Computed values

Ca3AsI3 perovskite; PBEsol; C44 14.25 GPa; VRH Poisson's ratio 0.244; speed of sound (longitudinal, polycrystalline) 3.833 km s⁻¹; v_t (polycrystal) 2.231 km s⁻¹; Debye temperature from elastic constants 229.3 K
Al2PSb [P3m1], -3% uniaxial strain along [11-20]; PBEsol; avg. transverse strain ε_T 0.717 %